Simulation summary

compound, symmetry, case, functional, remark, result
CoNi2Se4(001) slab, #12, 15.9 Å thick film, DFT (r2SCAN), -, mean distance to the nearest neighbour 2.342 Å; distance between the film's outermost nuclei 15.35 Å; shortest distance between two atoms 2.248 Å
ZrHfO4, #88, -, N12, -, elastic constant C44 19.82 GPa; Poisson's ratio (Hill average) 0.355
BaCaCdSb2, Cmc21, "(100) surface, 7.1 Å film", r²SCAN+D3(BJ)-ATM, -, electron affinity 3.17 eV
Y2Sn3Sb, #141, "neutral Y monovacancy (VY), calculated in a cell of 24 atoms", DFT (r2SCAN), -, mean outward shift of the defect site's first shell of neighbours -0.051 Å; largest shift of a host atom 0.237 Å
Al7As4Sb3, #44, "neutral antisite Al on the Sb sublattice (AlSb) (site 2 of 2), vs. pure elements, 28 atoms/cell", PBEsol+D3(BJ), doubtful: it includes the strain energy of another functional's geometry, formation energy 2.75 eV
Ti5TaRu6, Immm, -, DFT (r2SCAN), -, density of states within about 0.4 eV of the Fermi level 0.381 states/eV per atom
Ba2Pd6GaAs, #166, "neutral Ga self-interstitial (Ga(i)), calculated in a cell of 30 atoms", DFT (PBEsol), -, density of states within about 0.4 eV of the Fermi level 0.353 states/eV per atom
SrY3Zn4, #123, "Sr-site La (LaSr), 1-in-4 replacement", DFT (r2SCAN), -, lattice constant a 5.139 Å; lattice constant c 7.239 Å; mean distance from the doped site to its 14 nearest neighbours 3.387 Å; change in volume per atom -0.271 %
ZrPd5Ag2, I4/mmm, -, DFT (PBEsol), without LO-TO splitting, highest zone-center phonon 211 cm-1
Ba2Lu2O5, #46, -, DFT (PBEsol), doubtful: it relaxed to a cell whose proportions differ from the given one's by over 8%, calculated widest gap near the Fermi level 2.236 eV; calculated gap between filled and empty levels 2.236 eV
Ga2S2Te, #166, -, DFT (LDA), doubtful: it includes the strain energy of another functional's geometry, formation energy -0.45 eV/atom
ThCrS3, Pnma, "(001) surface, 5.8 Å film", hybrid DFT (HSE06), not the ground state; doubtful, electron affinity 4.02 eV
Nb5Se4, #87, "Nb-site Hf (HfNb) (12-fold site), 1-in-15 replacement", r²SCAN+SOC, doubtful: it includes the strain energy of another functional's geometry, substitution energy -0.15 eV
LaAg2O4, C2/c, "neutral Ag-on-La antisite, 28-atom cell, from the pure elements", r²SCAN-L, doubtful: it includes the strain energy of another functional's geometry, formation energy 9.14 eV
CuSeO4, P-1, "H substituting for O (site 2 of 4), 1 in 24", DFT (LDA), doubtful, net spin moment of the cell 1.001 μB; largest spin moment on one atom 0.561 μB
Cd4ZnS5(11-20) slab, #160, 8.1 Å thick film, DFT (r2SCAN), -, ionization potential 6.28 eV
CuAl2Se4, I-42m, "(101) surface, 19.1 Å film", SOGGA, -, work function 5.69 eV
TlHF2, -, "(100)-cut slab, film thickness ~9 Å, plane indexed on the ordered lattice, Br replacing the outermost F atoms", DFT (r2SCAN), -, ionization potential 7.28 eV
In2Ga5Sb7, #160, "neutral Ga monovacancy (VGa) (site 4 of 5), calculated in a cell of 42 atoms", DFT (r2SCAN), -, mean outward shift of the defect site's first shell of neighbours -0.225 Å; largest shift of a host atom 0.351 Å
Ni2PTe2, P63/mmc, -, r²SCAN+rVV10, -, density of states within about 0.2 eV of the Fermi level 0.510 states/eV per atom
YCu3Se3, R-3, "Zn substituting for Cu, 1 in 12", DFT (r2SCAN), -, substitution energy 1.04 eV
Ti3CN2, #129, "neutral C monovacancy (VC), calculated in a cell of 48 atoms", hybrid DFT (HSE06), -, density of states within about 0.4 eV of the Fermi level 0.281 states/eV per atom
Hg2Mg3STe3Se, #6, -, DFT (r2SCAN), -, formation energy -0.78 eV/atom
Ca4Pd3Sb8, #115, -, DFT (r2SCAN), -, lattice constant a 4.463 Å; lattice constant c 19.66 Å